α-cristobalite SiO2(101) slab terminated by 4.9 single Si–OH groups per nm² of surface, etch step (*O)3SiCl + HF(g) + H2O(g) → (*O)2SiClF + *OH + H2O(g) (HF breaking the Si-O back bond, with H2O as the proton's relay), 1.63 nm² cell by r2SCAN+rVV10 => length of the new Si-F bond in the product 1.59 Å, length of the new O-H bond in the product 0.96 Å
pristine surface of amorphous InGaZnO4, surface Zn atom (bonded to 3 O, and to O of the adsorbate; 1.5 Å below the adsorbate-free surface's top heavy atom) beside intact adsorbed CO2, coverage 0.86 per nm² by r2SCAN+rVV10 (remark: one small patch, and a learned potential made the glass; a bond of the surface opens) => shortest bond length Zn-O 1.91 Å, longest bond length Zn-O 2.07 Å, bond length Zn-O (to the adsorbate) 2.00 Å